crystal & case & method & remark & solute segregation energy, referenced to a substitutional site in bulk Al (negative values favour segregation) [eV] \\
\hline
Si segregated at the Σ3 (112)[1$\bar{1}$0] symmetric tilt grain boundary in fcc Al & solute replacing Al at 0.7 Å from the GB plane, coverage of 1 atom per 0.78 nm² & r²SCAN & this method missed its lab check & -0.14 \\